Computed values

Hg$_3$Se$_2$Te (Cc, monoclinic), (010) surface plane, 6.7 Å thin film / DFT-HSE06 / calculated band-gap energy: 1.43 eV
Au-Ag-In compound AuAg$_2$In (P4/mmm, tetragonal), point defect Ne$_{i}$[0], 32-atom simulation cell, with respect to the elemental phases / DFT-r2SCAN / E$_f$: 3.51 eV